DFT results

| crystal | symmetry | case | method | ionization energy [eV] |
|---|---|---|---|---|
| ZnPS$_{3}$ | C2/m, monoclinic | 2D form, 1 ML | LDA | 6.21 |